Sc2GeSi in Amm2 was studied in DFT (PBEsol), where its density of electronic states g(E) within roughly 0.2 eV on either side of the Fermi level equals 0.502 states/eV per atom and its mean Fermi speed equals 4.443 10⁵ m/s.